Simulation summary

Formula, Space group, Case, Method, Remark, Result
trigonal PtCoGe, "P3m1, #156", "neutral Co vacancy defect (4-fold site), supercell size: 36 atoms", DFT-r2SCAN, doubtful: it relaxed to a cell whose proportions differ from the given one's by over 8%, density of states within about 0.4 eV of the Fermi level 0.463 states/eV per atom; spin polarisation near the Fermi level -28.37 %; net spin moment of the cell 12.61 μB; largest spin moment on one atom 1.710 μB
(10-10)-oriented rhombohedral FrICl2 surface, "R-3m, #166", film thickness 10.9 Å, PET-MAD-S 1.6+D3(BJ) (machine-learned potential), -, surface energy 0.3 J/m2